DFT results

Compound, Symmetry, Case, Functional, Remark, Formation energy [eV per atom], experiment
Ba₂Pd₆GeAs, #166, -, r2SCAN, -, -0.71, -
Lu₂Sc₂CS₃, #65, -, PBEsol, -, -1.69, -
YScIn2N4, P21/m, -, r2SCAN+SOC, doubtful: it includes the strain energy of another functional's geometry, -0.97, -
NbCuAl, #107, -, HSE06, doubtful: it includes the strain energy of another functional's geometry, -0.26, -
fluorite-type PtSn2, Fm-3m, -, HSE06, doubtful: it includes the strain energy of another functional's geometry, -0.52, -
Cu₄As, #87, -, PET-MAD-S 1.6 (machine-learned potential), -, 0.06, -
MgCd₃Ga₅, #42, -, PBEsol, -, 0.00, -
MgAl₂SeS₃, #8, -, r2SCAN, -, -1.33, -
Ti₅Te₄, #87, -, LDA, doubtful: it includes the strain energy of another functional's geometry, -0.74, -
CdIn₂SiAs₄, #121, -, PET-OMat-S (machine-learned potential), -, -0.17, -
PtPd₆Ag₂, #12, -, PET-MAD-S 1.6 (machine-learned potential), -, -0.03, -
LaNiCu₂, #194, -, r2SCAN, -, -0.15, -
IrF4, Fdd2, -, HSE06, doubtful: it includes the strain energy of another functional's geometry, -1.49, -
MnRhCoSi, #216, -, r2SCAN, doubtful: it includes the strain energy of another functional's geometry, -0.61, -
RhPoAt, #12, "ultrathin sheet, thickness 1 layer", rev-vdW-DF2, doubtful: it includes the strain energy of another functional's geometry, -0.04, -
Sr₂FePtSn₆, #38, -, r2SCAN, doubtful: it includes the strain energy of another functional's geometry, -0.38, -
BaAg₄Sb₂, #136, -, vdW-DF3-opt2, doubtful: it includes the strain energy of another functional's geometry, -0.32, -
Y₂BiTe, #166, -, r2SCAN, -, -1.37, -
SrAu3Sn3, Pmmn, -, r2SCAN+SOC, doubtful: it includes the strain energy of another functional's geometry, -0.44, -
NbRh, Pmma, -, HSE06, doubtful: it includes the strain energy of another functional's geometry, -0.54, -
rhombohedral sodium azide, -, -, HSE06, doubtful, -0.01, formation enthalpy = 21.71 kJ/mol (298 K)
PbFAt, P4/nmm, -, HSE06, doubtful: it includes the strain energy of another functional's geometry, -1.66, -
Ti₂PdZn, #139, -, r2SCAN, -, -0.36, -
Ru₄Pt, #194, -, HSE06, -, 0.02, -